Simulation summary

compound, symmetry, functional, result
Sc2RuGa2, C2/m, r2SCAN, interband contribution to ε2 at 0.5 eV 51; interband contribution to ε2 at 0.75 eV 43; interband contribution to ε2 at 1 eV 33; interband contribution to ε2 at 1.25 eV 29; interband contribution to ε2 at 1.5 eV 26; interband contribution to ε2 at 2 eV 19
Au₄Mg₃, I4/mmm, r2SCAN, interband contribution to ε2 at 0.5 eV 75; interband contribution to ε2 at 0.75 eV 54; interband contribution to ε2 at 1 eV 34; interband contribution to ε2 at 1.25 eV 27; interband contribution to ε2 at 1.5 eV 22; interband contribution to ε2 at 2 eV 11
PtSc₂Si₂, P4/mbm, r2SCAN, interband contribution to ε2 at 0.5 eV 34; interband contribution to ε2 at 0.75 eV 20; interband contribution to ε2 at 1 eV 14; interband contribution to ε2 at 1.25 eV 15; interband contribution to ε2 at 1.5 eV 15; interband contribution to ε2 at 2 eV 17
Au₃CuY₂Si₄, P4̄m2, r2SCAN, interband contribution to ε2 at 3 eV 15; interband contribution to ε2 at 5 eV 9.3
CdY₂Ge₂, P4/mbm, r2SCAN, interband contribution to ε2 at 3 eV 20; interband contribution to ε2 at 5 eV 7.8
La2ZnAl3, Fmmm, r2SCAN, interband contribution to ε2 at 0.5 eV 31; interband contribution to ε2 at 0.75 eV 23; interband contribution to ε2 at 1 eV 22; interband contribution to ε2 at 1.25 eV 25; interband contribution to ε2 at 1.5 eV 17; interband contribution to ε2 at 2 eV 22
Mg3Ni2Sn2, R-3m, r2SCAN, interband contribution to ε2 at 3 eV 15; interband contribution to ε2 at 5 eV 7.0
Ag₄Pd₃, Immm, r2SCAN, interband contribution to ε2 at 3 eV 9.9; interband contribution to ε2 at 5 eV 4.4
AlNb₁₄Ti, P4/mmm, r2SCAN, interband contribution to ε2 at 3 eV 18; interband contribution to ε2 at 5 eV 17
Al₃Ag₄Ca₂, Cmce, r2SCAN, interband contribution to ε2 at 3 eV 5.1; interband contribution to ε2 at 5 eV 4.5
Ti2Fe2Ir2InGa, P-4m2, r2SCAN, interband contribution to ε2 at 0.5 eV 54; interband contribution to ε2 at 0.75 eV 41; interband contribution to ε2 at 1 eV 31; interband contribution to ε2 at 1.25 eV 28; interband contribution to ε2 at 1.5 eV 22; interband contribution to ε2 at 2 eV 19
Ni₂SrSi₂, Fddd, r2SCAN, interband contribution to ε2 at 0.5 eV 91; interband contribution to ε2 at 0.75 eV 42; interband contribution to ε2 at 1 eV 27; interband contribution to ε2 at 1.25 eV 23; interband contribution to ε2 at 1.5 eV 12; interband contribution to ε2 at 2 eV 6.2
LaAs₂P₃, P2₁/m, r2SCAN, interband contribution to ε2 at 3 eV 14; interband contribution to ε2 at 5 eV 14
Al₂Zn₂Mg₇, C2/m, r2SCAN, interband contribution to ε2 at 0.5 eV 152; interband contribution to ε2 at 0.75 eV 120; interband contribution to ε2 at 1 eV 89; interband contribution to ε2 at 1.25 eV 62; interband contribution to ε2 at 1.5 eV 38; interband contribution to ε2 at 2 eV 17
Au₅AgSc₄, P4/mmm, r2SCAN, interband contribution to ε2 at 0.5 eV 70; interband contribution to ε2 at 0.75 eV 40; interband contribution to ε2 at 1 eV 18; interband contribution to ε2 at 1.25 eV 11; interband contribution to ε2 at 1.5 eV 11; interband contribution to ε2 at 2 eV 9.2
OsHfSi, P6̄2m, r2SCAN, interband contribution to ε2 at 0.5 eV 19; interband contribution to ε2 at 0.75 eV 25; interband contribution to ε2 at 1 eV 29; interband contribution to ε2 at 1.25 eV 21; interband contribution to ε2 at 1.5 eV 16; interband contribution to ε2 at 2 eV 11
Ga₆Au₂Ca, P4/mmm, r2SCAN, interband contribution to ε2 at 0.5 eV 76; interband contribution to ε2 at 0.75 eV 69; interband contribution to ε2 at 1 eV 79; interband contribution to ε2 at 1.25 eV 58; interband contribution to ε2 at 1.5 eV 43; interband contribution to ε2 at 2 eV 27
In₈Mg₄Ba, I4/mmm, r2SCAN, interband contribution to ε2 at 3 eV 9.0; interband contribution to ε2 at 5 eV 1.8
AlZn₂Pd₄Ca, R3̄m, r2SCAN, interband contribution to ε2 at 3 eV 6.6; interband contribution to ε2 at 5 eV 5.3
Ga₂TaTi₃N₂, P3m1, r2SCAN, interband contribution to ε2 at 0.5 eV 48; interband contribution to ε2 at 0.75 eV 31; interband contribution to ε2 at 1 eV 32; interband contribution to ε2 at 1.25 eV 29; interband contribution to ε2 at 1.5 eV 22; interband contribution to ε2 at 2 eV 21
AlInAu₄, C2/m, r2SCAN, interband contribution to ε2 at 0.5 eV 51; interband contribution to ε2 at 0.75 eV 47; interband contribution to ε2 at 1 eV 42; interband contribution to ε2 at 1.25 eV 30; interband contribution to ε2 at 1.5 eV 21; interband contribution to ε2 at 2 eV 12
Co₇Fe, P4/mmm, r2SCAN, interband contribution to ε2 at 3 eV 16; interband contribution to ε2 at 5 eV 4.3
Pb₃CuY₅, P6₃/mcm, r2SCAN, interband contribution to ε2 at 3 eV 10; interband contribution to ε2 at 5 eV 9.8
Al₉FeSr, P6₃/mmc, r2SCAN, interband contribution to ε2 at 0.5 eV 65; interband contribution to ε2 at 0.75 eV 39; interband contribution to ε2 at 1 eV 34; interband contribution to ε2 at 1.25 eV 46; interband contribution to ε2 at 1.5 eV 41; interband contribution to ε2 at 2 eV 29